Simulation summary

compound & symmetry & system & theory & quadrupole coupling eQVzz/h of ⁷³Ge [MHz] & net spin on the atom (in its Voronoi cell) [electrons] \\
\hline
rutile GeO2 & P42/mnm & Tc on Ge's site, charge -1, spin 1, about D2h symmetry, nucleus: Ge with 6 O at 1.85 to 1.93 Å, 3.42 Å from the atom with the most spin, mean of 4 alike & DD-PBE0 on HSE06 geometries & 11.1 & -0.001 \\